Task: estimate the HSE06 result for an N vacancy close to the SiO2/GaN interface for the two polar orientations of GaN (3.2 Å into the GaN from interface 2, the N face, (000-1), of GaN against SiO2, at a site bonded to 4 Ga) (remark: one site in one model; a metastable level; not converged with the cell's size; this method missed its lab check; includes rebonding).
Answer: defect transition level above the valence band of GaN for charge +2 → +1, without lattice relaxation after the transition 1.82 eV, Franck-Condon shift in the final state of the +2 → +1 charge transition 1.03 eV, defect transition level above the valence band of GaN for charge +1 → +2, without lattice relaxation after the transition -0.16 eV, Franck-Condon shift in the final state of the +1 → +2 charge transition 0.96 eV and mass-weighted structural difference between the equilibrium geometries in charge states +2 and +1 10.8 amu^½ Å

Q: What does HSE06 give for a Ga vacancy near the interface of pseudomorphic Al0.5Ga0.5N on GaN(0001) (1.6 Å into the Al0.5Ga0.5N from interface 1, the Ga face, (0001), of GaN against Al0.5Ga0.5N, at a site bonded to 4 N) (remark: one site in one model; this method missed its lab check)?
A: The defect transition level above the valence band of GaN for charge -1 → -2, without lattice relaxation after the transition is 2.37 eV, the Franck-Condon shift in the final state of the -1 → -2 charge transition is 0.63 eV, the defect transition level above the valence band of GaN for charge -2 → -1, without lattice relaxation after the transition is 1.20 eV, the Franck-Condon shift in the final state of the -2 → -1 charge transition is 0.54 eV and the mass-weighted structural difference between the equilibrium geometries in charge states -1 and -2 is 1.5 amu^½ Å.